DFT results

WC predicts that MgZnO2 [C2/c] (remark: doubtful: it includes the strain energy of another functional's geometry) has an energy relative to the C2/m order of -0.458 meV/atom.